First-principles data

The reaction [C4H9O3P]H* + HfCp(NMe2)3 → [C4H9O3P]Hf(C5H5)(NMe2)2* + HNMe2 (HfCp(NMe2)3 = (cyclopentadienyl)tris(dimethylamido)hafnium) at a full inhibitor layer of butylphosphonic acid (bound by BuPO3H2 + OH* → PC4H10O3* + H2O; 3.4 per nm²) on amorphous SiO2 with 4.1 OH per nm² (1.45 nm² cell, gas at 10 Pa) was studied in transition-state theory on HSE06-D3(BJ)//r2SCAN+rVV10 (remark: not checked against measurements; from a constrained structure, not a true saddle; one patch of a glass that a learned potential made; the slab has a lower form; the top may be a constrained point on the way into the layer; with estimated vibrations), where its Ea(from adsorbed state, 250 °C) in the Arrhenius rate law equals 0.56 eV, its log k (base 10, k in s⁻¹) for the surface reaction from the adsorbed state at 250 °C equals 4.8, its log10(k_rev/s⁻¹) at 250 °C equals -2.3 and its log10 of the reactive sticking probability at 250 °C equals -8.1.